Simulation summary

Formula & Symmetry & Method & Result \\
\hline
cubic double perovskite Ba2GdRuO6 & - & r2SCAN & electron density of states mass 1.4 m_e; effective density of conduction states at 300 K 4.1e+19 per cm³; distance to the next conduction band of its spin 0.54 eV; hole mass 2.4 m_e; hole density of states mass 3.2 m_e; effective density of valence states at 300 K 1.4e+20 per cm³ \\
C13H18N4O3 & C2/c & r2SCAN+rVV10 & electron density of states mass 5.1 m_e; effective density of conduction states at 300 K 2.9e+20 per cm³; distance to the next conduction band 0.03 eV; hole mass 4.9 m_e; hole density of states mass 9.6 m_e; effective density of valence states at 300 K 7.5e+20 per cm³ \\
Hf2ZrGeO8 & I-42m & r2SCAN & electron density of states mass 9.8 m_e; effective density of conduction states at 300 K 7.7e+20 per cm³; distance to the next conduction band 0.25 eV; hole mass 2.7 m_e; hole density of states mass 4.1 m_e; effective density of valence states at 300 K 2.1e+20 per cm³ \\
BaBi2Al4O12 & I4/m & r2SCAN & electron density of states mass 0.53 m_e; effective density of conduction states at 300 K 9.8e+18 per cm³; distance to the next conduction band 0.54 eV; hole mass 2.6 m_e; hole density of states mass 2.4 m_e; effective density of valence states at 300 K 9.4e+19 per cm³ \\
Tl3Sr2PaS6 & C2/m & r2SCAN+rVV10 & electron density of states mass 15 m_e; effective density of conduction states at 300 K 1.5e+21 per cm³; distance to the next conduction band 0.02 eV; hole mass 0.69 m_e; hole density of states mass 0.74 m_e; effective density of valence states at 300 K 1.6e+19 per cm³ \\
KLiRuCl6 & P-31c & r2SCAN+rVV10 & electron density of states mass 11 m_e; effective density of conduction states at 300 K 8.7e+20 per cm³; distance to the next conduction band of its spin 0.00 eV; distance to the conduction bottom of the other spin 1.51 eV; hole mass 11 m_e; hole density of states mass 9.7 m_e \\
Ba2AlF7 & C2/c & r2SCAN & electron density of states mass 0.54 m_e; effective density of conduction states at 300 K 9.8e+18 per cm³; distance to the next conduction band 0.99 eV; hole mass 20 m_e; hole density of states mass 16 m_e; effective density of valence states at 300 K 1.6e+21 per cm³ \\
CsMgSb & P4/nmm & r2SCAN+rVV10 & electron density of states mass 0.39 m_e; effective density of conduction states at 300 K 6.2e+18 per cm³; distance to the next conduction band 0.68 eV; hole mass 0.62 m_e; hole density of states mass 1.6 m_e; effective density of valence states at 300 K 5.2e+19 per cm³ \\
PrCrTeO6 & P-31c & r2SCAN+U & electron density of states mass 0.82 m_e; effective density of conduction states at 300 K 1.9e+19 per cm³; distance to the next conduction band of its spin 0.05 eV; hole mass 7.4 m_e; hole density of states mass 7.5 m_e; effective density of valence states at 300 K 5.2e+20 per cm³ \\
BaGa2Sb2 & Pnma & r2SCAN+rVV10 & electron density of states mass 0.71 m_e; effective density of conduction states at 300 K 1.5e+19 per cm³; distance to the next conduction band 0.00 eV; hole mass 0.45 m_e; hole density of states mass 1.5 m_e; effective density of valence states at 300 K 4.4e+19 per cm³ \\
C11H8N3NiS4 & P-1 & r2SCAN+rVV10 & electron density of states mass 5.3 m_e; effective density of conduction states at 300 K 3e+20 per cm³; distance to the next conduction band of its spin 0.02 eV; distance to the conduction bottom of the other spin 0.95 eV; hole mass 17 m_e; hole density of states mass 6.2 m_e \\
TlAcI & P-3m1 & r2SCAN+rVV10 & electron density of states mass 1.8 m_e; effective density of conduction states at 300 K 5.9e+19 per cm³; distance to the next conduction band 0.69 eV; hole mass 0.62 m_e; hole density of states mass 0.54 m_e; effective density of valence states at 300 K 1e+19 per cm³ \\